Simulation summary

formula & space group & method & mean electron mass [electron masses] \\
\hline
PbGeSi$_{2}$O$_{8}$ & Immm, No. 71 & WC & 0.21 \\
Hf3ZrO8 & P1 & r²SCAN & 1.95 \\
GaAlBAs$_{3}$ & Imm2, No. 44 & GGA-PBEsol & 0.33 \\
Li$_{2}$ThGeSe$_{2}$S$_{2}$ & P2/m, No. 10 & DFT-LDA & 0.57 \\